Calculated properties

PdCdF6 (R-3), temperature: 300 K
functional: r2SCAN
lattice thermal conductivity along the a axis: 2.5 W m⁻¹ K⁻¹
b-axis lattice thermal conductivity: 2.5 W m⁻¹ K⁻¹
lattice thermal conductivity along the c axis: 3.5 W m⁻¹ K⁻¹

WYN3 (Cmcm)
functional: r2SCAN
square root of the per-axis mean-square displacement (MSD) of Y at 298 K: 0.068 angstrom
square root of the per-axis mean-square displacement (MSD) of W at 298 K: 0.058 angstrom
square root of the per-axis mean-square displacement (MSD) of N at 298 K: 0.077 angstrom

PdYF6 (P-1)
functional: r2SCAN
mean Y on-site force constant: 243 N/m
mean Pd on-site force constant: 501 N/m
mean F on-site force constant: 111 N/m

Mn2VSe4 (C2/m), at 300 K
functional: r2SCAN
remark: metallic, and in good metals electrons carry most of the heat; the lattice part leaves out scattering by electrons, so may be too high
a-axis κ_ph within one 100 nm crystallite: 1.8 W m⁻¹ K⁻¹
b-axis κ_ph within one 100 nm crystallite: 2.3 W m⁻¹ K⁻¹
lattice thermal conductivity along the c axis within a single 100 nm grain: 1.5 W m⁻¹ K⁻¹

cubic antiperovskite Sr3PN, conduction electrons
functional: r2SCAN + SOC
remark: The undoped crystal's own electrons and holes change the coefficient by 10 μV/K or more up to 10¹⁸ per cm³ at 900 K, and the second set's often at heavier doping and lower temperature too. Those values hang on the gap, and on giving electrons and holes the same relaxation time. r2SCAN usually makes a gap too narrow. HSE06 gives these bands a gap of 1.29 eV
peak τ-scaled power factor σS²/τ at room temperature: 5.2 ×10¹⁰ W/(m K² s)
peak τ-scaled power factor σS²/τ at 600 K: 14 ×10¹⁰ W/(m K² s)
peak τ-scaled power factor σS²/τ at 900 K: 27 ×10¹⁰ W/(m K² s)

olivine iron germanium sulfide, temperature: 600 K
functional: r2SCAN
ω at 50% κ_ph accumulation: 48 cm-1
ω at 90% κ_ph accumulation: 116 cm-1

Cr2MnF8 (I-42m), temperature: 600 K
functional: r2SCAN+U
a-axis κ_ph within one 100 nm crystallite: 2.8 W m⁻¹ K⁻¹
b-axis κ_ph within one 100 nm crystallite: 2.8 W m⁻¹ K⁻¹
lattice thermal conductivity along the c axis within a single 100 nm grain: 1.5 W m⁻¹ K⁻¹

Pb2O3 (R-3)
functional: r2SCAN
theoretical minimum direct band gap: 2.39 eV
theoretical energy gap including spin-orbit interaction: 1.98 eV

Sr4SnSe5 (I4)
functional: r2SCAN and r2SCAN+rVV10
ω_LO,max: 201 cm-1

ordered Cd0.5Zn0.5Te (R3m)
functional: r2SCAN
NLO coefficient d_powder: 52.6 pm/V
max. d_SHG (all polarizations parallel): 85.3 pm/V
Miller's rule coefficient Δ: 0.172 pm/V

Al2MnTe4 (I-4), temperature: 600 K
functional: r2SCAN+rVV10
median mean free path Λ of thermal energy carriers: 39 nm
median group velocity v_g of the heat carriers: 1.8 km/s
median phonon lifetime (heat-carrying modes): 18 ps

nickel phosphorus trisulfide (R-3), temperature: 600 K
functional: r2SCAN+rVV10
median mean free path Λ of thermal energy carriers: 25 nm
median group velocity v_g of the heat carriers: 3.6 km/s
median phonon lifetime (heat-carrying modes): 6.2 ps